First-principles data

clean Ni(111), ordered monolayer of the thiol C11H22S (R-SH → RS* + ½ H2, R = undec-10-enyl), packing density 3.85 molecules/nm², 1 per supercell | rev-vdW-DF2 (remark: this kind of calculation missed its lab check) | film thickness from the topmost atom of the uncoated substrate to the topmost atom of the monolayer, ignoring hydrogen: 10.9 Å
clean Co(0001), ordered monolayer of the phosphonic acid C11H26NO3P (R-PO(OH)2 → RPO3H* + ½ H2, R = 11-aminoundecyl), packing density 4.76 molecules/nm², 1 per supercell | rev-vdW-DF2 (remark: this kind of calculation missed its lab check) | film thickness from the topmost atom of the uncoated substrate to the topmost atom of the monolayer, ignoring hydrogen: 17.3 Å
clean (110) facet of RuAl, ordered monolayer of the phosphonic acid C6H6F9O3P (R-PO(OH)2 → RPO3H* + ½ H2, R = 1H,1H,2H,2H-perfluorohexyl), packing density 3.19 molecules/nm², 2 per supercell | rev-vdW-DF2 (remark: this kind of calculation missed its lab check; r2SCAN+rVV10's magnetism here may be an artefact) | film thickness from the topmost atom of the uncoated substrate to the topmost atom of the monolayer, ignoring hydrogen: 9.8 Å
clean Pt(111), ordered monolayer of the amine C8H19N (R-NH2 → RNH2*, R = octyl), packing density 4.28 molecules/nm², 2 per supercell | rev-vdW-DF2 (remark: this kind of calculation missed its lab check) | film thickness from the topmost atom of the uncoated substrate to the topmost atom of the monolayer, ignoring hydrogen: 9.9 Å
clean (10-10) facet of AlN, ordered monolayer of the thiol C11H22S (R-SH → RS* + H*, R = undec-10-enyl, H* on a surface anion), packing density 3.24 molecules/nm², 1 per supercell | rev-vdW-DF2 (remark: this kind of calculation missed its lab check) | film thickness from the topmost atom of the uncoated substrate to the topmost atom of the monolayer, ignoring hydrogen: 10.1 Å
clean Rh(111), ordered monolayer of the thiol C11H25NS (R-SH → RS* + ½ H2, R = 11-aminoundecyl), packing density 4.02 molecules/nm², 1 per supercell | rev-vdW-DF2 (remark: this kind of calculation missed its lab check) | film thickness from the topmost atom of the uncoated substrate to the topmost atom of the monolayer, ignoring hydrogen: 12.3 Å
clean Au(111), ordered monolayer of the phosphonic acid C6H2F5O3P (R-PO(OH)2 → RPO3H* + ½ H2, R = pentafluorophenyl), packing density 2.75 molecules/nm², 1 per supercell | rev-vdW-DF2 (remark: this kind of calculation missed its lab check; without the herringbone reconstruction) | film thickness from the topmost atom of the uncoated substrate to the topmost atom of the monolayer, ignoring hydrogen: 8.5 Å
bare TiN(100), ordered monolayer of the carboxylic acid C12H24O3 (R-COOH → RCOO* + ½ H2, R = 11-hydroxyundecyl), 4.48 molecules per nm², 2 per cell | rev-vdW-DF2 (remark: this kind of calculation missed its lab check) | film thickness from the topmost atom of the uncoated substrate to the topmost atom of the monolayer, ignoring hydrogen: 14.6 Å
clean W(110), ordered monolayer of the amine C6H7N (R-NH2 → RNH2*, R = phenyl), packing density 3.54 molecules/nm², 1 per supercell | rev-vdW-DF2 (remark: this kind of calculation missed its lab check; a ring has leant over, and binds through its carbons) | film thickness from the topmost atom of the uncoated substrate to the topmost atom of the monolayer, ignoring hydrogen: 4.1 Å
clean Ta(110), ordered monolayer of the thiol C7H8S (R-SH → RS* + ½ H2, R = benzyl), packing density 3.72 molecules/nm², 2 per supercell | rev-vdW-DF2 (remark: this kind of calculation missed its lab check; a ring has leant over, and binds through its carbons) | film thickness from the topmost atom of the uncoated substrate to the topmost atom of the monolayer, ignoring hydrogen: 4.6 Å